a mean-field microkinetic model on r2SCAN+rVV10//rev-vdW-DF2 (worse than guessing on published processes) gives thermal ALD of Ni on Ni(111) from Ni(EtCp)2, then HCHO (doses: 10 Pa for 2 s then 100 Pa for 10 s, with 5 s purges) (remark: this model missed its lab check; the model has no sink for the precursor's carbon, so any that stays limits growth; no growth of Ni, with solid C favoured; that may be false, as this functional puts deposition too far uphill) a net Ni growth per cycle (100 °C) of 0.00 atoms/nm², a net Ni growth per cycle (200 °C) of 0.099 atoms/nm², a net Ni growth per cycle (300 °C) of 0.00 atoms/nm² and a net Ni growth per cycle (400 °C) of 0.00 atoms/nm².